Relaxed structures from a DFT study of Re on Si's site at the perfect 60° dislocation in Si (Fd-3m)

They can include metastable forms and reference structures, such as a clean host or a free molecule. Learned potentials proposed many of the starting structures, and made any amorphous part.

The defect in the dipole's cell (ReSi575, charge -1), relaxed in r2SCAN:
576
Lattice="18.2425 -18.9558 -1.0481 21.6862 18.9558 0.6063 0 0 15.3992" pbc="T T T"
Si 23.966 -0.38 -0.192
Si 17.64 -2.763 -0.054
Si 19.806 -16.195 0.01
Si 22.095 -15.398 0.025
Si 15.489 -3.602 0.011
Si 22.16 -3.535 -0.015
Si 24.385 -2.728 0.012
Si 15.44 -15.435 0.057
Si 15.616 -13.086 0.129
Si 22.267 -13.029 0.076
Si 24.542 -12.267 0.119
Si 17.826 -12.248 0.087
Si 17.89 -9.888 0.108
Si 24.599 -9.871 0.12
Si 20.104 -9.076 0.088
Si 13.5 -6.845 0.145
Si 20.069 -6.71 0.059
Si 26.869 -6.65 0.149
Si 15.643 -5.957 0.09
Si 22.286 -5.905 0.064
Si 11.303 -3.183 0.144
Si 13.527 -9.167 0.173
Si 26.855 -9.074 0.185
Si 11.328 -9.91 0.333
Si 29.142 -5.831 0.264
Si 29.192 -3.414 0.254
Si 10.896 -0.934 0.333
Si 31.572 -2.675 0.438
Si 9.131 -6.15 0.476
Si 38.777 -0.417 0.516
Si 32.181 -0.336 0.472
Si 34.466 0.384 0.532
Si 6.916 -6.793 0.591
Si 9.148 -3.863 0.586
Si 34.903 2.719 0.716
Si 4.992 -2.743 0.754
Si 30.752 3.79 0.892
Si 32.994 6.733 0.872
Si 5.43 -0.407 0.971
Si 7.707 0.309 1.042
Si 1.13 0.419 0.974
Si 30.777 6.085 0.986
Si 8.394 2.619 1.138
Si 28.599 9.855 1.117
Si 28.629 2.986 1.215
Si 26.451 6.778 1.25
Si 10.838 3.286 1.345
Si 10.838 5.74 1.305
Si 24.293 5.941 1.332
Si 13.088 9.051 1.333
Si 26.405 9.107 1.258
Si 24.302 13.077 1.338
Si 24.451 3.59 1.363
Si 17.672 5.912 1.424
Si 13.092 6.627 1.366
Si 19.882 6.716 1.409
Si 19.833 9.079 1.392
Si 15.343 9.858 1.383
Si 22.042 9.89 1.356
Si 22.094 12.249 1.389
Si 15.393 12.252 1.393
Si 17.664 13.023 1.421
Si 24.457 15.428 1.417
Si 29.199 0.756 1.529
Si 15.621 2.721 1.491
Si 22.31 2.751 1.497
Si 17.828 3.546 1.499
Si 17.831 15.392 1.476
Si 20.113 16.195 1.479
Si 13.982 -0.461 1.676
Si 27.318 -0.54 1.713
Si 20.58 -0.408 1.706
Si 16.121 0.386 1.661
Si 22.765 0.415 1.697
Si 18.731 -15.4 1.944
Si 18.779 -3.562 1.886
Si 14.384 -2.812 1.929
Si 20.967 -2.755 1.877
Si 16.489 -16.238 1.963
Si 18.913 -13.04 2.002
Si 21.155 -12.239 2.001
Si 21.216 -9.872 2.013
Si 16.797 -9.095 2.039
Si 23.456 -9.086 2.036
Si 16.749 -6.741 2.015
Si 23.429 -6.708 2.003
Si 18.935 -5.923 1.974
Si 12.371 -3.912 2.047
Si 25.584 -3.535 1.984
Si 14.571 -12.261 2.066
Si 14.612 -9.925 2.094
Si 27.977 -9.928 2.131
Si 12.438 -6.195 2.122
Si 25.667 -5.911 2.051
Si 27.877 -2.783 2.13
Si 30.258 -6.677 2.2
Si 10.233 -9.174 2.295
Si 32.537 -5.908 2.285
Si 32.68 -3.526 2.339
Si 10.233 -6.872 2.361
Si 35.005 -2.774 2.379
Si 31.337 0.662 2.424
Si 5.868 -5.965 2.539
Si 8.13 -2.954 2.547
Si 35.484 -0.438 2.452
Si 37.751 0.379 2.463
Si 5.941 -3.637 2.645
Si 33.963 3.614 2.675
Si 10.849 -0.901 2.779
Si 31.766 2.94 2.765
Si 34.054 5.942 2.77
Si 2.176 -0.386 2.9
Si 4.468 0.41 2.939
Si 8.569 -0.671 2.962
Si 4.941 2.746 2.998
Si 29.704 6.818 2.952
Si 29.693 9.122 3.018
Si 7.29 3.466 3.065
Si 7.414 5.856 3.102
Si 27.643 3.681 3.227
Si 27.544 6.016 3.166
Si 9.705 6.594 3.209
Si 25.314 9.926 3.178
Si 25.348 12.257 3.237
Si 12.145 2.62 3.325
Si 25.554 2.768 3.287
Si 14.281 5.871 3.311
Si 21.005 5.921 3.332
Si 16.514 6.69 3.338
Si 23.189 6.733 3.262
Si 16.479 9.069 3.315
Si 23.135 9.089 3.264
Si 11.977 9.866 3.26
Si 18.715 9.865 3.318
Si 18.771 12.233 3.341
Si 21.008 13.045 3.323
Si 18.993 2.748 3.439
Si 14.392 3.489 3.381
Si 21.174 3.562 3.405
Si 21.185 15.403 3.392
Si 23.429 16.234 3.368
Si 12.694 0.302 3.504
Si 26.124 0.45 3.519
Si 17.24 -0.422 3.623
Si 19.407 0.402 3.602
Si 23.948 -0.398 3.652
Si 22.129 -3.553 3.829
Si 17.65 -2.766 3.8
Si 19.802 -16.193 3.862
Si 15.459 -15.433 3.909
Si 22.088 -15.393 3.875
Si 22.261 -13.028 3.926
Si 17.833 -12.251 3.939
Si 20.101 -9.083 3.937
Si 20.059 -6.717 3.907
Si 15.649 -5.956 3.945
Si 22.274 -5.922 3.912
Si 15.501 -3.601 3.855
Si 11.228 -3.002 3.857
Si 24.35 -2.748 3.857
Si 15.623 -13.078 3.974
Si 24.537 -12.269 3.969
Si 17.888 -9.89 3.959
Si 24.591 -9.877 3.972
Si 26.851 -9.087 4.04
Si 13.519 -6.872 4.049
Si 26.851 -6.666 4.006
Si 13.544 -9.183 4.052
Si 29.119 -5.821 4.1
Si 29.13 -3.395 4.096
Si 11.338 -9.907 4.19
Si 31.544 -2.682 4.25
Si 9.141 -6.101 4.314
Si 32.148 -0.354 4.339
Si 6.925 -6.756 4.434
Si 9.142 -3.802 4.41
Si 38.79 -0.424 4.379
Si 34.451 0.391 4.381
Si 5.016 -2.745 4.619
Si 34.921 2.73 4.572
Si 33.01 6.74 4.728
Si 1.119 0.422 4.824
Si 30.799 3.783 4.754
Si 30.796 6.081 4.84
Si 5.526 -0.419 4.862
Si 7.874 0.288 4.979
Si 8.424 2.625 5
Si 28.599 9.891 4.963
Si 26.422 6.851 5.053
Si 26.393 9.165 5.081
Si 28.702 2.966 5.205
Si 10.852 3.292 5.206
Si 24.448 3.571 5.215
Si 10.843 5.742 5.163
Si 24.294 5.936 5.171
Si 13.098 6.62 5.227
Si 13.095 9.037 5.201
Si 19.831 9.079 5.239
Si 15.348 9.845 5.243
Si 22.038 9.901 5.189
Si 22.093 12.258 5.233
Si 24.306 13.079 5.183
Si 15.607 2.722 5.335
Si 22.297 2.752 5.336
Si 17.818 3.541 5.342
Si 17.666 5.909 5.272
Si 19.877 6.713 5.253
Si 15.404 12.234 5.259
Si 17.671 13.012 5.279
Si 17.846 15.378 5.341
Si 24.47 15.431 5.273
Si 20.12 16.19 5.336
Si 13.855 -0.504 5.498
Si 20.562 -0.413 5.542
Si 16.023 0.376 5.493
Si 22.725 0.411 5.517
Si 27.26 -0.332 5.582
Si 18.776 -3.569 5.741
Si 20.959 -2.759 5.729
Si 16.497 -16.232 5.822
Si 18.739 -15.4 5.803
Si 18.939 -5.928 5.828
Si 12.302 -3.738 5.812
Si 25.555 -3.507 5.83
Si 14.39 -2.812 5.768
Si 18.916 -13.039 5.858
Si 14.587 -12.276 5.924
Si 21.158 -12.238 5.856
Si 21.216 -9.869 5.867
Si 16.801 -9.094 5.892
Si 23.456 -9.082 5.889
Si 16.754 -6.739 5.868
Si 23.424 -6.702 5.856
Si 12.394 -6.063 5.939
Si 25.661 -5.891 5.905
Si 27.804 -2.645 5.915
Si 14.629 -9.949 5.955
Si 27.974 -9.923 5.987
Si 10.241 -9.145 6.137
Si 30.24 -6.641 6.051
Si 32.528 -5.892 6.129
Si 10.227 -6.842 6.202
Si 32.654 -3.505 6.182
Si 34.994 -2.767 6.222
Si 35.477 -0.431 6.305
Si 37.752 0.384 6.316
Si 31.365 0.651 6.284
Si 29.08 0.892 6.347
Si 5.887 -5.953 6.397
Si 8.194 -2.95 6.42
Si 5.988 -3.623 6.51
Si 33.99 3.622 6.536
Si 31.801 2.942 6.628
Si 34.066 5.949 6.625
Si 2.151 -0.388 6.741
Si 4.426 0.419 6.754
Si 4.935 2.75 6.843
Si 29.703 6.854 6.786
Si 8.773 -0.725 6.919
Si 7.288 3.479 6.908
Si 29.7 9.153 6.858
Si 27.558 3.902 6.996
Si 7.41 5.865 6.95
Si 27.493 6.186 6.983
Si 25.313 9.946 7.024
Si 25.545 2.806 7.148
Si 9.703 6.6 7.061
Si 23.173 6.768 7.079
Si 23.13 9.116 7.097
Si 11.968 9.887 7.109
Si 25.359 12.274 7.085
Si 12.151 2.59 7.185
Si 14.394 3.477 7.239
Si 21.158 3.561 7.244
Si 14.282 5.861 7.171
Si 21.002 5.924 7.175
Si 16.516 6.683 7.193
Si 16.482 9.062 7.173
Si 18.717 9.86 7.172
Si 18.772 12.228 7.2
Si 21.009 13.038 7.176
Si 21.181 15.397 7.249
Si 23.419 16.228 7.217
Si 18.982 2.748 7.281
Si 17.233 -0.419 7.444
Si 12.763 0.277 7.429
Si 19.407 0.404 7.44
Si 25.956 0.451 7.403
Si 23.823 -0.395 7.492
Si 17.644 -2.76 7.648
Si 19.803 -16.197 7.722
Si 22.093 -15.399 7.732
Si 15.492 -3.596 7.713
Si 22.122 -3.55 7.684
Si 24.331 -2.728 7.714
Si 15.464 -15.435 7.772
Si 15.624 -13.084 7.838
Si 22.264 -13.03 7.781
Si 24.541 -12.266 7.824
Si 17.831 -12.249 7.794
Si 17.888 -9.889 7.812
Si 24.594 -9.869 7.826
Si 20.101 -9.081 7.792
Si 13.508 -6.831 7.847
Si 20.058 -6.717 7.763
Si 15.651 -5.949 7.793
Si 22.271 -5.917 7.768
Si 11.308 -3.178 7.845
Si 13.542 -9.149 7.874
Si 26.851 -9.068 7.892
Si 26.848 -6.638 7.858
Si 29.099 -5.746 7.939
Si 29.089 -3.282 7.926
Si 11.342 -9.879 8.035
Si 10.899 -0.93 8.032
Si 31.534 -2.644 8.095
Si 9.135 -6.141 8.178
Si 32.19 -0.333 8.216
Si 6.92 -6.779 8.294
Si 9.152 -3.856 8.287
Si 38.768 -0.418 8.252
Si 34.47 0.39 8.252
Si 34.931 2.725 8.431
Si 4.995 -2.745 8.455
Si 30.786 3.854 8.573
Si 33.019 6.772 8.571
Si 5.432 -0.408 8.672
Si 7.709 0.309 8.742
Si 1.125 0.416 8.693
Si 30.803 6.138 8.676
Si 29.018 0.959 8.809
Si 8.394 2.62 8.839
Si 28.599 9.872 8.822
Si 28.608 3.215 8.908
Si 26.393 6.899 8.918
Si 26.379 9.198 8.944
Si 10.84 3.287 9.048
Si 24.378 3.68 8.998
Si 10.838 5.741 9.01
Si 24.254 6.013 9
Si 22.043 9.895 9.043
Si 24.307 13.072 9.037
Si 17.675 5.91 9.124
Si 13.093 6.629 9.075
Si 19.884 6.714 9.104
Si 13.088 9.055 9.05
Si 19.836 9.077 9.091
Si 15.344 9.858 9.092
Si 15.392 12.253 9.111
Si 22.097 12.251 9.085
Si 17.665 13.022 9.131
Si 24.462 15.423 9.118
Si 15.624 2.719 9.192
Si 22.276 2.764 9.18
Si 17.829 3.545 9.197
Si 17.829 15.391 9.198
Si 20.112 16.193 9.191
Si 13.989 -0.459 9.379
Si 20.554 -0.401 9.416
Si 27.149 -0.246 9.379
Si 16.13 0.385 9.365
Si 22.727 0.427 9.413
Si 18.78 -3.56 9.593
Si 14.389 -2.809 9.633
Si 20.968 -2.746 9.591
Si 16.482 -16.238 9.688
Si 18.728 -15.398 9.658
Si 18.914 -13.037 9.711
Si 21.157 -12.231 9.707
Si 21.221 -9.861 9.718
Si 16.793 -9.097 9.743
Si 23.461 -9.066 9.74
Si 16.748 -6.742 9.72
Si 23.436 -6.681 9.709
Si 18.935 -5.921 9.681
Si 25.566 -3.46 9.687
Si 14.558 -12.268 9.769
Si 14.607 -9.93 9.797
Si 27.975 -9.912 9.836
Si 12.444 -6.188 9.824
Si 25.671 -5.855 9.76
Si 12.375 -3.905 9.75
Si 27.794 -2.547 9.801
Si 30.221 -6.59 9.9
Si 10.242 -9.157 9.998
Si 32.515 -5.867 9.982
Si 32.622 -3.477 10.044
Si 31.093 0.685 10.027
Si 10.239 -6.858 10.065
Si 34.966 -2.755 10.078
Si 5.87 -5.962 10.245
Si 8.132 -2.952 10.249
Si 35.408 -0.416 10.211
Si 37.706 0.384 10.191
Si 5.945 -3.635 10.347
Si 31.73 2.907 10.429
Si 33.932 3.599 10.369
Si 10.852 -0.899 10.478
Si 34.038 5.929 10.468
Si 2.186 -0.393 10.607
Si 4.475 0.409 10.642
Si 29.715 6.84 10.65
Si 8.572 -0.669 10.662
Si 4.945 2.747 10.701
Si 29.706 9.141 10.722
Si 7.294 3.469 10.767
Si 27.532 3.94 10.825
Si 7.416 5.862 10.805
Si 27.498 6.214 10.825
Si 25.458 2.979 10.913
Si 9.706 6.604 10.911
Si 25.31 9.939 10.901
Si 25.349 12.265 10.949
Si 12.15 2.62 11.026
Si 14.287 5.869 11.013
Si 20.999 5.927 11.034
Si 16.52 6.688 11.041
Si 23.171 6.768 10.955
Si 16.484 9.068 11.019
Si 23.127 9.112 10.962
Si 11.961 9.919 10.953
Si 18.721 9.861 11.02
Si 18.776 12.229 11.045
Si 21.015 13.036 11.027
Si 18.989 2.748 11.142
Si 14.398 3.487 11.084
Si 21.165 3.568 11.105
Si 21.191 15.395 11.098
Si 23.435 16.224 11.072
Si 12.697 0.302 11.205
Si 26.003 0.732 11.191
Si 17.243 -0.424 11.335
Si 19.41 0.405 11.323
Si 23.939 -0.336 11.378
Si 22.167 -3.51 11.542
Si 17.65 -2.769 11.507
Si 19.808 -16.192 11.565
Si 15.414 -15.437 11.618
Si 22.093 -15.388 11.576
Si 22.267 -13.021 11.627
Si 17.822 -12.249 11.643
Si 20.106 -9.07 11.641
Si 20.076 -6.7 11.611
Si 15.641 -5.966 11.648
Si 22.294 -5.886 11.622
Si 15.501 -3.607 11.559
Si 11.228 -3 11.559
Si 24.394 -2.677 11.6
Si 15.605 -13.084 11.679
Si 24.542 -12.256 11.67
Si 17.889 -9.886 11.661
Si 24.599 -9.859 11.673
Si 26.853 -9.055 11.74
Si 26.857 -6.623 11.71
Si 13.524 -9.205 11.754
Si 13.511 -6.889 11.752
Si 29.086 -5.703 11.802
Si 11.316 -9.943 11.889
Si 29.062 -3.219 11.866
Si 31.475 -2.611 11.949
Si 9.142 -6.098 12.017
Si 6.928 -6.756 12.139
Si 9.143 -3.799 12.113
Si 38.787 -0.424 12.078
Si 31.832 -0.249 12.109
Si 34.254 0.418 12.102
Si 5.019 -2.746 12.321
Si 34.859 2.72 12.285
Si 30.725 3.666 12.428
Si 32.965 6.694 12.425
Si 1.119 0.423 12.522
Si 30.752 5.993 12.531
Si 5.535 -0.421 12.562
Si 28.539 2.991 12.646
Si 7.88 0.289 12.679
Si 8.429 2.626 12.699
Si 28.603 9.891 12.67
Si 27.765 0.783 12.762
Si 26.423 6.862 12.799
Si 26.396 9.173 12.811
Si 10.855 3.295 12.904
Si 24.407 3.669 12.902
Si 10.846 5.746 12.86
Si 24.271 6.003 12.874
Si 13.098 6.632 12.917
Si 13.09 9.056 12.883
Si 19.835 9.077 12.944
Si 15.344 9.861 12.935
Si 22.044 9.892 12.906
Si 22.098 12.249 12.941
Si 15.392 12.254 12.949
Si 24.31 13.07 12.9
Si 15.612 2.72 13.04
Si 22.292 2.774 13.045
Si 17.671 5.907 12.977
Si 19.881 6.712 12.962
Si 17.665 13.02 12.973
Si 17.829 15.386 13.032
Si 24.476 15.424 12.981
Si 20.111 16.189 13.03
Si 17.825 3.54 13.051
Si 13.852 -0.507 13.2
Si 16.02 0.373 13.198
Si 20.59 -0.4 13.265
Si 22.758 0.442 13.264
Si 18.786 -3.566 13.445
Si 20.974 -2.748 13.439
Si 16.485 -16.23 13.513
Si 18.732 -15.395 13.496
Si 18.938 -5.928 13.529
Si 12.298 -3.745 13.512
Si 14.386 -2.817 13.469
Si 18.919 -13.032 13.554
Si 14.532 -12.319 13.623
Si 21.163 -12.224 13.554
Si 21.233 -9.849 13.565
Si 16.783 -9.111 13.591
Si 23.476 -9.046 13.588
Si 16.75 -6.75 13.568
Si 23.473 -6.65 13.559
Si 12.388 -6.072 13.639
Si 25.715 -5.794 13.61
Si 25.71 -3.367 13.554
Si 14.605 -9.983 13.655
Si 27.977 -9.916 13.677
Si 30.237 -6.625 13.722
Si 10.233 -9.163 13.836
Si 32.52 -5.867 13.817
Si 10.223 -6.857 13.901
Si 32.634 -3.472 13.865
Si 34.977 -2.752 13.91
Si 27.98 -2.363 13.858
Si 35.428 -0.411 13.963
Si 37.722 0.388 13.993
Si 5.886 -5.956 14.1
Si 8.191 -2.951 14.122
Si 5.987 -3.626 14.212
Si 30.794 0.5 14.164
Si 33.83 3.522 14.239
Si 33.999 5.868 14.323
Si 2.16 -0.388 14.431
Si 4.432 0.42 14.449
Si 31.607 2.764 14.351
Si 4.942 2.751 14.54
Si 29.704 6.814 14.482
Si 8.771 -0.726 14.62
Si 7.292 3.481 14.605
Si 7.415 5.868 14.646
Si 29.698 9.121 14.556
Si 27.603 3.751 14.67
Si 27.526 6.065 14.685
Re 28.363 -0.127 14.766
Si 25.512 2.833 14.797
Si 9.706 6.605 14.755
Si 23.187 6.754 14.824
Si 23.137 9.103 14.822
Si 11.968 9.901 14.788
Si 25.324 9.922 14.761
Si 25.364 12.257 14.805
Si 12.15 2.589 14.884
Si 14.392 3.479 14.935
Si 14.281 5.864 14.862
Si 21.008 5.926 14.889
Si 16.514 6.685 14.89
Si 16.479 9.065 14.864
Si 18.715 9.861 14.87
Si 18.77 12.229 14.892
Si 21.007 13.034 14.876
Si 21.18 15.394 14.941
Si 23.417 16.23 14.912
Si 26.106 0.517 14.997
Si 18.994 2.749 14.994
Si 21.174 3.566 14.965
Si 17.234 -0.421 15.146
Si 12.757 0.275 15.127
Si 19.41 0.403 15.147
